{"compound": "α-quartz SiO2", "space_group": "P3221", "system": "Al on Si's site next to N on O's site, in its lowest form at each charge", "method": "DFT (r2SCAN)", "remark": "its two charges lie on unlike sites or axes; not checked against measurements", "E(+/0) - E_VBM [eV]": 0.47}
{"compound": "unsupported (001) nanosheet comprising 6 cationic layers of orthorhombic Pca21-ZrO2", "system": "polar axis c, 1×2 cell, with 2 × (OH⁻ added on the positive face and H⁺ added on the negative face), doped with 2 Sc for Zr and 1 O vacancy per 53 Å² cell, dopants in the middle layers", "method": "r²SCAN+rVV10", "remark": "not checked against measurements; the doped film is only metastable; includes a lasting rearrangement of the host", "dopant-induced mean bond-vector change of cation layer 1 (layers counted from the polarization's positive face) [Å]": 0.02, "dopant-induced mean bond-vector change of cation layer 2 (layers counted from the polarization's positive face) [Å]": 0.04, "dopant-induced mean bond-vector change of cation layer 3 (layers counted from the polarization's positive face) [Å]": 0.16, "dopant-induced mean bond-vector change of cation layer 4 (layers counted from the polarization's positive face) [Å]": 0.32, "dopant-induced mean bond-vector change of cation layer 5 (layers counted from the polarization's positive face) [Å]": 0.53, "dopant-induced mean bond-vector change of cation layer 6 (layers counted from the polarization's positive face) [Å]": 0.49}
{"compound": "Sn_In-F complex near the a-HfO2/a-In2O3 interface", "system": "0.3 Å into the amorphous In2O3 from interface 1", "method": "TASK", "remark": "one site in one model; a metastable level in HSE06; the glass itself may hold the carrier; its depth differs with its charge; the same calculation in HSE06 missed its lab check", "defect level (+1/0) above EV of a-In2O3 [eV]": 0.25}
{"compound": "amorphous InGaZnO_x (In/Ga/Zn molar ratio 1/2/1)", "system": "In atom (with a share of the trapped electrons; neighbours O at 2.16, 2.24, 2.26, 2.48 and 2.49 Å; nearest metal Ga at 2.72 Å; 2.92 Å from the defect) at interstitial H (charge -1; as a hydroxyl; nearest metals Ga at 2.3 Å, Ga at 2.4 Å, In at 2.5 Å, Ga at 2.6 Å and In at 2.9 Å)", "method": "LAK ΔSCF on r²SCAN geometries", "remark": "not checked against measurements; a learned potential made the glass; metals trap two of the electrons, and in HSE06 such forms are almost never as stable as charge +1; includes a lasting rearrangement of the glass; without the cell's charged background, about 0.2 eV higher per unit of positive charge", "In 3d BE shift vs. mean In BE of the defect-free film [eV]": 0.01}